{"compound": "FeCoRuGe", "space_group": "P3m1", "system": "P3m1 order with 33% unlike pairs", "method": "LDA", "density of states within about 0.4 eV of the Fermi level [states/eV per atom]": 1.065, "spin polarisation near the Fermi level [%]": -36.68, "largest spin moment on one atom [μB]": 2.732}
{"compound": "Cr4V3", "space_group": "R-3", "system": "pressurized to 7.5 GPa", "method": "BEEF-vdW", "density of states within about 0.4 eV of the Fermi level [states/eV per atom]": 0.885}